First-principles data

formula & symmetry & system & theory & remark & result \\
\hline
C15 ZrMo2 & Fd-3m & W substituting for Mo, 6.25% W & LAK & - & average DOS within approximately ±0.4 eV of the Fermi level 0.540 states/eV per atom \\
Hf2ZrNi & P4/mmm & (110) surface, 4.5 Å film & mBEEF & - & work function φ 4.0 eV \\
Mo8Ga40Ge & R-3 & neutral Ga vacancy (site 1 of 8), 49-atom cell & LDA & - & calculated HOMO-LUMO gap 0.000 eV \\
orthorhombic InCu3Ga4O8 & Pmm2, No. 25 & silicon incorporated on the gallium sublattice (site 1 of 2), site fraction 1/8 & PBEsol+D3(BJ) & doubtful: it includes the strain energy of another functional's geometry & ΔE_sub -1.6 eV \\
PrRh2Si2 & I4/mmm & (100) surface, 6.1 Å film & PBEsol & - & average DOS within approximately ±0.2 eV of the Fermi level 1.813 states/eV per atom; electron spin polarization in an energy window around EF 70.18 %; largest atomic spin magnetic moment 2.271 Bohr magnetons \\
trigonal SrInAlGe2 & P3m1, No. 156 & - & PET-MAD-S 1.6 (machine-learned potential) & - & elastic tensor component C44 32.50 GPa; isotropic Poisson ratio (VRH) 0.231; aggregate compressional wave velocity VP 4.403 km/s; polycrystalline shear wave velocity 2.603 km/s; Debye temperature from elastic constants 293.3 K \\
V2MoPd & P4/mmm & - & r2SCAN+SOC & - & heat of formation -0.1 eV atom⁻¹ \\
monoclinic scandium oxide fluoride (010) surface & - & 7.7 Å slab & r2SCAN & - & average nearest-neighbor distance 2.006 angstrom; separation of the film's two opposite outermost atomic planes 6.720 angstrom; closest atom–atom distance 1.873 angstrom \\
YBi3C6N12 & R3 & - & PBEsol & - & calculated band-gap energy 2.3 eV \\
tetragonal SrCuGaN (100) surface & P4/nmm, No. 129 & 11.2 Å slab & r2SCAN+SOC & doubtful: it includes the strain energy of another functional's geometry & specific surface energy 1.0 J m-2 \\
orthorhombic In5GaP6 & C222, No. 21 & neutral missing indium atom (site 3 of 3), 24-atom simulation cell & r2SCAN & - & avg. 1NN radial relaxation around the defect (+ outward, − inward) -0.038 angstrom; largest host-atom relaxation distance 0.113 angstrom \\
hexagonal YAuO2 & P63/mmc, No. 194 & neutral missing yttrium atom, 32-site supercell, all Δμ = 0 relative to the elemental phases & PBEsol & - & defect formation enthalpy ΔHf 11.9 eV \\